DFT results

h-BN, at a pressure of 2 GPa
functional: GW (G0W0@PBE)
calculated bandgap energy: 4.60 eV
expt.: BN (hexagonal (α-BN), P63/mmc) at ambient pressure: band gap 6.0 eV (approximate)